DFT results

crystal; symmetry; case; theory; result
Sn2GeSi5; No. 156; biaxial ε_∥ = -1.6%, (0001) plane; HSE; lowest optical phonon at the zone centre (negative if imaginary) 49.32 cm⁻¹
Mg2AgInSe4; I-42m; +0.75% biaxial strain in the (100) plane; GGA-PBEsol; lowest optical phonon at the zone centre (negative if imaginary) 43.15 cm⁻¹
Ba3In2As3P; No. 5; pressurized to 4 GPa; r²SCAN; lowest optical phonon at the zone centre (negative if imaginary) 45.93 cm⁻¹
SrCuO6I; No. 149; uniaxially strained by +1.5% along [1-100]; HSE; lowest optical phonon at the zone centre (negative if imaginary) 119.2 cm⁻¹
strontium titanium aluminum oxide Sr3TiAl2O9; No. 164; biaxial ε_∥ = +0.5%, (0001) plane; GGA-PBEsol; lowest optical phonon at the zone centre (negative if imaginary) 125.4 cm⁻¹
AgAl2S3I; No. 8; in the unit cell of AgGa2S3I; MACE-MPA-0+D3(BJ) (machine-learned potential); lowest optical phonon at the zone centre (negative if imaginary) 28.25 cm⁻¹
intermetallic MgRuGa; No. 47; -; SG4; lowest optical phonon at the zone centre (negative if imaginary) 142.1 cm⁻¹
tantalum molybdenum nitride Ta5MoN6; No. 189; -; PET-OMat-S (machine-learned potential); lowest optical phonon at the zone centre (negative if imaginary) 138.2 cm⁻¹
AlGa4P4Sb; No. 160; -; GGA-PBEsol; "lowest optical phonon at the zone centre (negative if imaginary) 41.09 cm⁻¹; mean lattice thermal conductivity at 300 K 23.64 W/(m K); lattice thermal conductivity across the c axis at 300 K 30.21 W/(m K); mean lattice thermal conductivity at 300 K with a single isotope of each element 24.48 W/(m K)"
Ga4Te3Se; No. 156; +1.5% [0001]/[11-20] shear strain; MACE-MPA-0+D3(BJ) (machine-learned potential); lowest optical phonon at the zone centre (negative if imaginary) 21.66 cm⁻¹
Ca2BiInS5; Cmc21; -; r²SCAN; lowest optical phonon at the zone centre (negative if imaginary) 38.84 cm⁻¹
platinum telluride PtTe; No. 166; biaxial ε_∥ = +1.6%, (0001) plane; optB88-vdW; lowest optical phonon at the zone centre (negative if imaginary) 82.72 cm⁻¹